Q: What does HSE06 on r2SCAN geometries give for an O atom (bonded to 3 In and 1 Ga; 2.92 Å from the defect) at an O vacancy (charge 0; the missing O was bonded to 3 In and 1 Ga; nearest metals Ga at 1.8 Å, In at 2.0 Å, In at 2.3 Å, In at 2.6 Å and Ga at 3.6 Å) in amorphous InGaZnO4 (remark: such values missed their lab check; a learned potential made the glass; it may ionize in a larger cell)?
A: The quadrupole coupling C_Q of ¹⁷O is -2.84 MHz.